Computed values

According to PET-OMAD-S (machine-learned potential), BrCsI2Sn perovskite (space group P4/mmm) (+1.5% biaxial strain in the (001) plane) has a strain energy of 2.600 meV per atom and a mean in-plane stress σ∥ (positive = tensile) of 0.615 GPa.
According to GFN1-xTB (tight binding), indium monoarsenide (+1% uniaxial strain along [001]) has a strain energy of 0.215 meV per atom and a longitudinal stress in uniaxial tension (+) or compression (−) of 0.249 GPa.
At the SevenNet-0 (machine-learned potential) level, AgCu5NiPt (space group Pmm2) (+1.5% uniaxial strain along [001]) shows a strain energy of 0.776 meV per atom and a longitudinal stress in uniaxial tension (+) or compression (−) of 1.323 GPa.
According to RPBE, indium monoantimonide (-1.6% uniaxial strain along [111]) has a strain energy of 1.718 meV per atom and a longitudinal stress in uniaxial tension (+) or compression (−) of -0.916 GPa.
At the PET-OMat-S (machine-learned potential) level, AgLiNbZr (space group Pmm2) (+1% biaxial strain in the (100) plane) shows a strain energy of 1.695 meV per atom and a mean in-plane stress σ∥ (positive = tensile) of 1.486 GPa.
According to DFT (PBE), GeO6Si2 (space group C222) (+3% biaxial strain in the (100) plane, other dimensions held) has a strain energy of 19.63 meV per atom and a mean in-plane stress σ∥ (positive = tensile) of 6.749 GPa.
At the SevenNet-l3i5 (machine-learned potential) level, NiSn2Zn (space group P-3m1) (-1% biaxial strain in the (0001) plane) shows a strain energy of 1.345 meV per atom and a mean in-plane stress σ∥ (positive = tensile) of -1.087 GPa.
At the DFT (PBEsol) level, MgZnSi2O6 (space group C2/c) (+2.25% shear strain between [100] and [010]) shows a strain energy of 1.064 meV per atom and a stress in shear of 1.378 GPa.